Compound & Space group & Theory & Result \\
\hline
PbB2Br8 & C2/c, #15 & r2SCAN+rVV10 & main component V_zz of the EFG tensor at Pb 9.37 ×10²¹ V/m²; asymmetry parameter of the electric field gradient at Pb 0.79; main component V_zz of the EFG tensor at B -0.63 ×10²¹ V/m²; asymmetry parameter of the electric field gradient at B 0.54; magnitude of the B quadrupole coupling constant 0.618 MHz; highest B NQR frequency 0.323 MHz \\
barium vanadium hydride (Ba2VH6) & Fm-3m, #225 & r2SCAN & average vanadium spin moment with its induced spin polarisation included 3 Bohr magnetons \\
sodium lead protactinium selenide (Na2Pb3PaSe6) & C2/m, #12 & r2SCAN+rVV10 & mean net atomic charge of Na from Bader analysis 0.86 e; mean net atomic charge of Pb from Bader analysis 0.97 e; mean net atomic charge of Pa from Bader analysis 2.07 e; mean net atomic charge of Se from Bader analysis -1.12 e \\
strontium indium oxide (Sr3InO) & P63/mmc, #194 & r2SCAN+rVV10 & interband contribution to ε_2 at 0.5 eV 20; interband contribution to ε_2 at 0.75 eV 16; interband contribution to ε_2 at 1 eV 8.9; interband contribution to ε_2 at 1.25 eV 5.8; interband contribution to ε_2 at 1.5 eV 9.1; interband contribution to ε_2 at 2 eV 17 \\
potassium cobalt tin oxide (KCoSnO4) & P2/m, #10 & r2SCAN+U & 5p-projected electron count per Sn site in the occupied bands 0.8; barycentre of the filled part of the Sn 5p band referenced to the valence band edge E_v -3.89 eV; 2p-projected electron count per O site in the occupied bands 5.0; barycentre of the filled part of the O 2p band referenced to the valence band edge E_v -2.43 eV \\
C8H12I2 & C2/c, #15 & r2SCAN+rVV10 & rate of change of the band gap with pressure -114 meV/GPa; calculated change in band gap per unit volumetric strain 1.02 eV; calculated rate of change of the minimum vertical gap with the natural logarithm of volume 0.49 eV; bulk modulus 9.0 GPa \\
barium chromium chloride (Ba2CrCl6) & P21/c, #14 & HSE06 & calculated band gap E_g 3.44 eV \\
tantalum cobalt nitride (Ta3CoN) & P-1, #2 & r2SCAN & Fermi-level DOS projected onto Ta 5d orbitals (per eV per Ta atom) 0.68; Fermi-level DOS projected onto Co 3d orbitals (per eV per Co atom) 0.93; Fermi-level DOS projected onto N 2p orbitals (per eV per N atom) 0.076 \\
strontium platinum oxide (Sr2PtO4) & I41/acd, #142 & HSE06 & calculated band gap E_g 2.03 eV \\
FrCuCm2S4 & Cmcm, #63 & r2SCAN+rVV10 & Cm-site μ_spin magnitude (incl. SO coupling) 6.48 Bohr magnetons \\
HfSnSi2O7 & C2, #5 & r2SCAN & 5d-projected electron count per Hf site in the occupied bands 1.7; barycentre of the filled part of the Hf 5d band referenced to the valence band edge E_v -5.04 eV; 5s-projected electron count per Sn site in the occupied bands 1.8; barycentre of the filled part of the Sn 5s band referenced to the valence band edge E_v -3.43 eV; 5p-projected electron count per Sn site in the occupied bands 0.9; barycentre of the filled part of the Sn 5p band referenced to the valence band edge E_v -4.49 eV \\
ordered Ba2Ge0.5Si0.5 & R-3m, #166 & HSE06 & calculated E_g (direct) 0.37 eV; calculated band gap including spin-orbit coupling 0.33 eV; calculated SOC-corrected minimum direct gap 0.33 eV \\
Sr-Au-Ga compound Sr3Au2Ga9 & Immm, #71 & r2SCAN & interband contribution to ε_2 at 0.5 eV 59; interband contribution to ε_2 at 0.75 eV 66; interband contribution to ε_2 at 1 eV 52; interband contribution to ε_2 at 1.25 eV 36; interband contribution to ε_2 at 1.5 eV 28; interband contribution to ε_2 at 2 eV 25 \\
iron scandium tin oxide (Fe2ScSnO6) & P1, #1 & r2SCAN+U & elastic modulus c24 4.6 GPa; elastic modulus c25 -1.9 GPa; elastic modulus c26 -3.0 GPa; elastic modulus c34 -1.7 GPa; elastic modulus c35 5.6 GPa; elastic modulus c36 -0.7 GPa \\
thallium silver uranium sulfide (TlAgUS3) & Cmcm, #63 & r2SCAN+rVV10 & 6s-projected electron count per Tl site in the occupied bands 1.9; barycentre of the filled part of the Tl 6s band referenced to the valence band edge E_v -5.14 eV; 6p-projected electron count per Tl site in the occupied bands 0.9; 4d-projected electron count per Ag site in the occupied bands 9.7; barycentre of the filled part of the Ag 4d band referenced to the valence band edge E_v -4.77 eV; 6d-projected electron count per U site in the occupied bands 2.4 \\
gadolinium zirconium oxide (Gd2ZrO5) & Cmcm, #63 & r2SCAN & 2p-projected electron count per O site in the occupied bands 4.9; barycentre of the filled part of the O 2p band referenced to the valence band edge E_v -1.74 eV \\
YbCd(OH)2Cl2 & P3m1, #156 & r2SCAN+rVV10 & shortest O–H distance 0.97 Å; shortest Cd–O distance 2.29 Å; shortest Yb–O distance 2.29 Å; shortest H–Cl distance 2.56 Å \\
Y2IrTe & R3m & r2SCAN+rVV10 & wavelength at the reflectance minimum 580 nm; reflectance at the dip 33 % \\
rubidium tetrachloroplatinate & P4/mmm, #123 & r2SCAN+rVV10 shifted to the HSE06 gap & direct absorption onset at α = 1 μm⁻¹ 5.35 eV; calculated offset of the absorption onset above the band gap 1.85 eV; direct absorption onset at α = 10 μm⁻¹ 5.73 eV; direct absorption coefficient at 589 nm 0.00 per μm; theoretical maximum power conversion efficiency of a 0.5 μm thick solar cell from direct absorption 0.0 % \\
lanthanum iridium silver antimonide (La2Ir3AgSb4) & P-4m2, #115 & r2SCAN & ρ 10.7 g/cc \\
Ca2RhPd3Ge4 & P-4m2 & r2SCAN & product of resistivity and electron mean free path along the least favourable axis 72.7 ×10⁻¹⁶ Ω m² \\
AgBi4F13 & I-4 & r2SCAN & bulk modulus B_0 53 GPa \\
K4(O2)F6 & P-1, #2 & r2SCAN & main component V_zz of the EFG tensor at O 8.00 ×10²¹ V/m²; asymmetry parameter of the electric field gradient at O 0.42; magnitude of the O quadrupole coupling constant 4.95 MHz; highest O NQR frequency 1.44 MHz \\
TlAlGeO4 & P31c, #159 & r2SCAN & VB1–VB2 splitting 0.05 eV \\